* monoclinic Tl₂SnF₂Cl₄ [C2/m, No. 12], Tl-site Hg (HgTl), 1/8 substitution: r2SCAN meta-GGA net spin magnetic moment per cell 1 μ_B, largest single-site spin moment (m_max) 0.558 μ_B
* MgCoCrS4 [Imma], Nb substituting for Cr, 1 in 4: r2SCAN meta-GGA net spin magnetic moment per cell 11 μ_B, largest single-site spin moment (m_max) 2.915 μ_B